DFT results

## surface reaction between Al(CH3)3Br* and MoO2Br* giving Al(CH3)2Br* and MoO2(CH3)Br* on molybdenum (111)
rev-vdW-DF2 results
remark: this method missed its lab check; close to its periodic image, so may depend on the cell's size; only an estimate, as no saddle converged; further bonds break past the saddle
barrier height from the separately adsorbed reactants: 0.10 eV

## Langmuir–Hinshelwood step MoI* + H* → Mo* + HI* on Si-terminated tetragonal MoSi2(112)
r²SCAN+rVV10//rev-vdW-DF2 results
remark: the same calculation in rev-vdW-DF2 missed its lab check; the top lies below the separated reactants or products
barrier height from the separately adsorbed reactants: 2.73 eV

## the reaction SiCl* + H* → HCl* + Si* on Co(0001)
optB88-vdW//rev-vdW-DF2 results
remark: the same calculation in rev-vdW-DF2 missed its lab check; the path may rise further; only an estimate, as no saddle converged
barrier height from the separately adsorbed reactants: 2.90 eV

## cyclo[CCHCH(O)CHCHCH](ads) + O(ads) → cyclo[CCH(O)CHCCHCH](ads) + OH(ads) on W(110)
rev-vdW-DF2 results
remark: this method missed its lab check
barrier height from the separately adsorbed reactants: 2.02 eV

## reaction of adsorbed TiH(CH3)Cl2 with adsorbed H to give adsorbed Ti(CH3)Cl2 and adsorbed H2 on Al-terminated γ-TiAl(110)
rev-vdW-DF2 results
remark: this method missed its lab check; the saddle is only one stage's, and another may be higher; DFT didn't follow the whole path
barrier height from the separately adsorbed reactants: 1.57 eV

## elementary step SiCl* + H* → HCl* + Si* on NbSi2(10-12) with Si termination
optB88-vdW//rev-vdW-DF2 results
remark: the same calculation in rev-vdW-DF2 missed its lab check
barrier height from the separately adsorbed reactants: 1.89 eV

## surface step Ir(CH2CHCH2)2* + O* → Ir(CH2CHCH2)(CH2CHCH)* + OH* on the (111) face of iridium
optB88-vdW//rev-vdW-DF2 results
remark: the same calculation in rev-vdW-DF2 missed its lab check; the barrier may be far too high, as the path may not begin at the reactant's lowest pose
barrier height from the separately adsorbed reactants: 1.34 eV

## cyclo[C(CHCH2)CHCHCHCHCH](ads) + O(ads) → cyclo[C(CHCH)CHCHCHCHCH](ads) + OH(ads) on Ru(10-15)
optB88-vdW//rev-vdW-DF2 results
remark: the same calculation in rev-vdW-DF2 missed its lab check
barrier height from the separately adsorbed reactants: 1.69 eV

## step in which adsorbed MoO2Br2 and adsorbed SiCl3 react to give adsorbed MoO2Br and adsorbed SiBrCl3 on Si-terminated Mo3Si(110)
RPBE//rev-vdW-DF2 results
remark: the top lies below the separated reactants or products
barrier height from the separately adsorbed reactants: 0.58 eV

## reaction Hf(N(CH3)2)2N* + H* → Hf(N(CH3)2)N* + HN(CH3)2* on Hf/N-terminated HfN(100)
optB88-vdW//rev-vdW-DF2 results
remark: the same calculation in rev-vdW-DF2 missed its lab check; the program warned about an electronic state; the saddle is only one stage's, and another may be higher; a much lower path may exist; DFT didn't follow the whole path
barrier height from the separately adsorbed reactants: 2.60 eV

## the reaction cyclo[CCH(O)CH2CH2CCHCH2CH2]* + O* → cyclo[CCH(O)CH2CH2CCHCH2CH]* + OH* on Rh(211)
RPBE//rev-vdW-DF2 results
barrier height from the separately adsorbed reactants: 1.48 eV

## the reaction Al(CH3CH(CH2)CH3)3* + RhCl(CO)2* → Al(CH3CH(CH2)CH3)3Cl* + Rh(CO)2* on Al/Rh-terminated RhAl(110)
RPBE//rev-vdW-DF2 results
remark: only an estimate, as no saddle converged
barrier height from the separately adsorbed reactants: 1.24 eV